Within DFT-r2SCAN, substitutional Al on the Ni site at the Σ3 (112)[1-10] symmetric tilt grain boundary of CsCl-type NiAl (substituting on the most compressed Ni site, one antisite atom per 0.80 nm²) (remark: not checked against measurements) is found to have a segregation energy from a substitutional site in bulk NiAl (negative if bound) of 0.15 eV.